{"compound": "Cl2 Zn1", "space_group": "P42/nmc", "method": "revPBE+D3(BJ)", "second-order elastic constant C33 [GPa]": 22.08, "second-order elastic constant C44 [GPa]": 12.51, "ν_VRH": 0.286}
{"compound": "calcite-type GaBO3", "method": "PBE", "second-order elastic constant C33 [GPa]": 255.4, "second-order elastic constant C44 [GPa]": 76.99, "ν_VRH": 0.273, "polycrystalline longitudinal sound velocity [km s⁻¹]": 8.112, "polycrystalline shear wave velocity [km s⁻¹]": 4.535, "Debye temperature derived from elastic moduli [K]": 725.0}
{"compound": "hexagonal diamond Si", "method": "SCC-DFTB (tight binding)", "second-order elastic constant C33 [GPa]": 210.0, "second-order elastic constant C44 [GPa]": 53.33, "ν_VRH": 0.239, "calculated Vickers hardness (empirical relation) [GPa]": 9.341, "polycrystalline longitudinal sound velocity [km s⁻¹]": 8.877, "polycrystalline shear wave velocity [km s⁻¹]": 5.198, "measured": "Si (Fd-3m): Poisson's ratio = 0.23 (substrate), longitudinal speed of sound = 8600 m/s, transverse speed of sound = 5.35 km/s (298 K, isotropic average from elastic moduli); Si (diamond, Fd-3m): Knoop hardness = 1150 kgf/mm² (300 K)"}
{"compound": "CdZnSe2", "space_group": "P3m1", "method": "r²SCAN", "second-order elastic constant C33 [GPa]": 108.3, "second-order elastic constant C44 [GPa]": 17.22, "ν_VRH": 0.339, "polycrystalline longitudinal sound velocity [km s⁻¹]": 3.917, "polycrystalline shear wave velocity [km s⁻¹]": 1.933, "Debye temperature derived from elastic moduli [K]": 219.2}